Simulation summary

nickel scandium oxide NiScO3 (P2_1/c) by r2SCAN meta-GGA → net magnetization 0.2 μ_B/atom
PdTe2 (P-3m1) by rev-vdW-DF2 → net magnetization 0.0 μ_B/atom
BaSrSn intermetallic (Pnma) by r2SCAN+rVV10 → net magnetization 0.0 μ_B/atom
yttrium silver gallium oxide Y2AgGaO5 (P-6m2) by r2SCAN meta-GGA → net magnetization 0.0 μ_B/atom
sodium bismuth oxide NaBiO3 (R-3c) by HSE06 hybrid DFT → net magnetization 0.0 μ_B/atom
Ti2Ge2SbTe (P4/nmm) by r2SCAN meta-GGA → net magnetization 0.0 μ_B/atom
Ba7Ca8SnO16 (Pm) by r2SCAN0 → net magnetization 0.0 μ_B/atom
Mg3Al2Ge3P8 (P-4) by r2SCAN meta-GGA → net magnetization 0.0 μ_B/atom